Simulation summary

r2SCAN+U shifted to the HSE06 gap predicts that NiGaBO4 [Cmcm] has a static index of refraction (electronic only) of 1.87, an electronic contribution to the dielectric constant of 3.50, a refractive index at a wavelength of 589 nm of 1.90, a long-wavelength refractive-index anisotropy of 0.038, an optical anisotropy Δn (589 nm) of 0.035 and a V-number of 49.